{"compound": "amorphous mixed oxide of indium, gallium and zinc in the atomic proportions 2:1:3", "system": "Zn atom (neighbours O at 1.96, 1.99 and 2.08 Å; H at 1.61 Å; nearest metal Zn at 2.89 Å; 1.61 Å from the defect) at an O vacancy holding one H (charge -1; as H on metal; the missing O was bonded to 1 In and 2 Zn; nearest metals Zn at 1.9 Å, Zn at 2.2 Å, In at 2.4 Å, In at 2.8 Å and Zn at 3.1 Å)", "method": "HSE06 on r2SCAN geometries", "remark": "such values missed their lab check; a learned potential made the glass; it may ionize in a larger cell; metals trap two of the electrons, and in HSE06 such forms are almost never as stable as charge +1", "C_Q (e²qQ/h) of ⁶⁷Zn [MHz]": 23.1, "asymmetry parameter of the nuclear quadrupole interaction": 0.85}
{"compound": "amorphous mixed oxide of indium, gallium and zinc in the atomic proportions 1:1:2", "system": "O atom (bonded to 1 In, 1 Ga and 2 Zn; to 1 In, 1 Ga and 1 Zn without the defect; 3.31 Å from the defect) at an O vacancy (charge +2; the missing O was bonded to 2 Ga and 1 Zn; nearest metals Ga at 2.1 Å, Zn at 2.4 Å, Zn at 3.1 Å, Ga at 3.2 Å and Zn at 3.5 Å)", "method": "r2SCAN", "remark": "not checked against measurements; a learned potential made the glass; without the cell's charged background, about 0.2 eV higher per unit of positive charge; with the core hole its sign may differ", "initial-state O 1s binding energy relative to the average for oxygen in the defect-free film [eV]": 0.13, "initial-state ΔBE(O 1s) vs. the same atom without the defect [eV]": 0.35}
{"compound": "beta-Si3N4", "space_group": "P63/m", "system": "Al on Si's site next to interstitial O, charge +1, spin 1, about C1 symmetry, nucleus: O with 1 N at 1.45 Å and 1 Al at 1.92 Å, part of the defect, 3.63 Å from the atom with the most spin", "method": "DD-PBE0 on HSE06 geometries", "remark": "the sign means little, as η is near 1", "¹⁷O nuclear quadrupole coupling e²Qq/h [MHz]": -14.3}
{"compound": "amorphous SiO2 with 4.1 OH per nm²", "system": "reaction O-H* + Si(nPr)(OMe)3 → O-Si(nPr)(OMe)2* + MeOH (Si(nPr)(OMe)3 = trimethoxy(propyl)silane), 1.45 nm² cell", "method": "r2SCAN+rVV10", "remark": "this method missed its lab check on barriers; one patch of a glass that a learned potential made; the slab has a lower form", "activation energy E_a referenced to the adsorbed state [eV]": 1.37, "transition-state level, with the zero of energy at the separated reactants [eV]": -0.06}
{"compound": "HfZrO4", "space_group": "Cmmm", "system": "Na on Hf's site, in the growth that favours it most, with chemical potentials relative to the elements of -2.29 eV for Na and -9.21 eV for Hf", "method": "r2SCAN with HSE06 band edges + a polaron self-interaction correction", "remark": "the host itself is unstable; the chemical potentials are unsure; not checked against measurements", "formation energy (charge -2, Fermi level at VBM) [eV]": 7.19}
{"compound": "the gas-phase dissociation GeMe2(OMe)2 → GeMe(OMe)2 + CH3", "method": "ωB97M-V//ωB97X-D3(BJ)", "remark": "not checked against measurements", "bond dissociation energy at 0 K [eV]": 3.45}
{"compound": "bare monoclinic HfO2(001)", "system": "ordered monolayer of the thiol C6H6S (R-SH → RS* + H*, R = phenyl, H* on a surface anion)", "method": "rev-vdW-DF2", "remark": "not checked against measurements; a small difference, which magnifies errors; at one density or more, includes a rearrangement of the surface", "differential reaction energy per molecule from 2.53 to 3.79 molecules/nm² (negative = favorable) [eV]": -1.2}
{"compound": "Ca5Pt3", "space_group": "I4/mcm, No. 140", "system": "r2SCAN-relaxed structure", "method": "r2SCAN + spin-orbit coupling", "Sharvin conductance per unit area through the (001) plane [×10¹⁵ S/m²]": 0.234, "Sharvin conductance per unit area through the (100) plane [×10¹⁵ S/m²]": 0.187, "Sharvin conductance per unit area through the (110) plane [×10¹⁵ S/m²]": 0.186, "Sharvin conductance per unit area through the (101) plane [×10¹⁵ S/m²]": 0.221, "Sharvin conductance per unit area through the (111) plane [×10¹⁵ S/m²]": 0.212}
{"compound": "Ir3Ge7", "space_group": "Im-3m, No. 229", "system": "r2SCAN-relaxed structure", "method": "r2SCAN + spin-orbit coupling + Boltzmann transport with a constant mean free path", "remark": "the same calculation in r2SCAN missed its lab check", "effective carrier density derived from the magnitude of the averaged Hall coefficient at 295 K [×10²² cm⁻³]": 0.0770, "μ_H(295 K) per nm of mean free path [cm²/(V s)]": 8.97}
{"compound": "Al_Zn point defect close to the interface of amorphous HfO2 on amorphous InGaZn4O7", "system": "a-InGaZn4O7 side of interface 1, d = 6.8 Å", "method": "HSE06", "remark": "one site in one model; shallow levels aren't counted", "q for E_VBM ≤ E_F ≤ E_CBM in a-InGaZn4O7 [e]": 1}
{"compound": "GaN", "space_group": "P63mc", "system": "P on N's site at the threading mixed (a+c) dislocation, Burgers vector 1/3⟨11-23⟩, line along [0001], glide plane (1-100), lowest core structure found, one defect per 10.4 Å of line", "method": "r2SCAN", "remark": "not checked against measurements", "ε(+2/+1) − E_VBM,bulk at the core [eV]": 0.86, "ε(+1/0) − E_VBM,bulk at the core [eV]": 0.87}
{"compound": "clean Ru(0001)", "system": "N atom (in C8H24N4Ta; bonded to 2 C and Ta; N-C 1.44 Å, N-Ta 2.07 Å) of reacted Ta(NMe2)5 (split into C8H24N4Ta (on Ru) and C2H6N (on Ru)), coverage = 0.99/nm2", "method": "r2SCAN+rVV10", "remark": "other products may be lower", "Δz above the uppermost heavy atom of the adsorbate-free surface [Å]": 4.3}
{"compound": "polar orthorhombic (Pca21) Hf0.5Zr0.5O2 with Gd on 12.5% of the cation sites and Ta on 12.5% of the cation sites", "system": "stress-free, one quasi-random Hf12Zr12Gd4Ta4O64 cell, uniform polarization reversal through the tetragonal structure", "method": "LDA", "remark": "not checked against measurements", "ΔE_sw (switching barrier) [meV per formula unit]": 37.2, "ΔE(reversed − initial), same dopant site occupancy [meV per formula unit]": -4.1, "c-axis spontaneous polarization, half the polarization change on switching [μC/cm²]": 55.4}
{"compound": "amorphous mixed oxide of indium, gallium and zinc in the atomic proportions 1:2:1", "system": "O atom (bonded to 2 In and 2 Zn; 2.92 Å from the defect) at an O vacancy (charge +2; the missing O was bonded to 2 Ga and 1 Zn; nearest metals Zn at 2.2 Å, Ga at 2.3 Å, Ga at 2.6 Å, Zn at 3.3 Å and Zn at 3.5 Å)", "method": "r2SCAN", "remark": "such values missed their lab check; a learned potential made the glass", "¹⁷O quadrupole coupling constant (C_Q) [MHz]": 1.93, "asymmetry parameter of the nuclear quadrupole interaction": 0.66}
{"compound": "Si(100)-(2×1) slab fully Cl-capped at the dimers, one Cl per dimer atom", "system": "etch step (*Si)2(*SiCl)Si• + SF4(g) → (*Si)2(*SiCl)SiF + SF3(g) (the dangling bond taking F from SF4), 1.18 nm² slab cell", "method": "r2SCAN+rVV10", "zero-point energy contribution to the activation energy from the adsorbed state [eV]": -0.02, "zero-point energy correction to the transition-state energy, relative to the separated reactants [eV]": -0.01, "change in zero-point energy on adsorption, before reaction [eV]": 0.01, "ZPVE correction to ΔE_rxn (separated products relative to separated reactants) [eV]": -0.04}
{"compound": "C14 Laves phase Mg2Cu3Si", "system": "r2SCAN-relaxed structure", "method": "PBEsol + Boltzmann transport with a constant relaxation time", "remark": "the same calculation in r2SCAN missed its lab check on Hall coefficients for a constant mean free path; so anisotropic that a polycrystal's value can lie far from the mean", "ordinary Hall coefficient R_0 at 295 K in a weak field parallel to a (negative for electron-like carriers) [×10⁻¹⁰ m³/C]": 1.49, "ordinary Hall resistivity per unit field ρ_H/B at 295 K for weak B along c (negative for electron-like conduction) [×10⁻¹⁰ m³/C]": 0.557, "low-field ordinary Hall constant at 295 K, averaged over field directions (positive if hole-like) [×10⁻¹⁰ m³/C]": 1.18}
{"compound": "substrate-free alpha-Al2O3 film (R-3c corundum) with (0001) orientation and 8 layers of cations", "system": "indices based on a 4.8 × 4.8 × 13.0 Å unit cell, bare surfaces", "method": "r2SCAN+rVV10", "remark": "not checked against measurements; the k-mesh can miss a band edge", "mean electron affinity χ of the two faces, referenced to the bulk conduction band minimum [eV]": -0.41}
{"compound": "Si–Si bond rupture on H₂O attack in aqueous medium (silicon represented by the cluster SiH2F–SiH3)", "system": "3 additional explicit water molecules, pure water, associative mechanism", "method": "ωB97M-V/SMD//B3LYP-D4", "remark": "this method missed its lab check; the vibrations don't confirm a saddle", "Gibbs energy of activation at 25 °C taken as the largest increase from the reactants or any preceding minimum [kJ/mol]": 91.8, "common logarithm of the transition-state theory (TST) rate per bond per second in pure water at 25 °C": -3.3}
{"compound": "(10-12) TaSi2 surface", "space_group": "P6422, No. 181", "system": "outer planes as cut: Si/TaSi/Ta/TaSi at depths of 0.0/0.4/0.8/1.3 Å", "method": "rev-vdW-DF2", "remark": "not checked against measurements", "surface energy σ (at mid-range chemical potentials) [J m-2]": 2.76, "surface energy σ (Si-poor limit) [J m-2]": 2.72, "surface energy σ (Si-rich limit) [J m-2]": 2.80}
{"compound": "amorphous In2O3", "system": "In atom (bonded to 6 O; 3.61 Å from the defect) at interstitial H (charge -1; as H on metal; nearest metals In at 1.8 Å, In at 2.2 Å, In at 2.8 Å, In at 3.4 Å and In at 3.5 Å)", "method": "r2SCAN", "remark": "such values missed their lab check, which had only other elements; a learned potential made the glass; usually not the lowest form at this charge; the sign means little, as η is near 1", "QCC C_Q for In-115 [MHz]": -180, "asymmetry parameter of the nuclear quadrupole interaction": 0.90}
{"compound": "LuPtP", "space_group": "P-6m2, No. 187", "method": "RPBE", "remark": "the lattice has imaginary phonons at 295 K in one or more functionals", "length of lattice vector a [Å]": 4.121, "c [Å]": 3.856}
{"compound": "aqueous cleavage of the Si-H bond of Si(AsH2)(SiH3)(OH)-H (a cluster model of silicon with arsenic) by OH⁻", "system": "3 extra explicit H2O, [etchant] = 1 M, associative pathway", "method": "ωB97M-V/C-PCM//B3LYP-D4", "remark": "this method missed its lab check; in ωB97M-V/SMD it lies below a neighboring minimum, so is no barrier from that side", "ΔG(TS3, H transfer) vs. separated reactants at 25 °C [kJ/mol]": 12.1}
{"compound": "amorphous Ga-Zn-O with Ga:Zn = 2:1", "system": "Zn atom (bonded to 4 O; 2.76 Å from the defect) at an O vacancy (charge 0; the missing O was bonded to 1 Ga and 2 Zn; nearest metals Zn at 1.3 Å, Ga at 1.8 Å, Zn at 2.8 Å, Ga at 3.0 Å and Zn at 3.1 Å)", "method": "r2SCAN", "remark": "such values missed their lab check; a learned potential made the glass; includes a lasting rearrangement of the glass", "C_Q (e²qQ/h) of ⁶⁷Zn [MHz]": -33.1, "asymmetry parameter of the nuclear quadrupole interaction": 0.60}
{"compound": "substitutional N at the O site in a-InGaZnO with In:Ga:Zn = 2:3:1", "system": "in place of an O atom that had two Ga neighbors at 1.84 and 1.85 Å and one In neighbor at 2.16 Å", "method": "r2SCAN", "remark": "a learned potential made the glass; not checked against measurements, and a related check on crystals missed; one site in one model", "trap level E_t − E_v (+1/−1) [eV]": 0.39}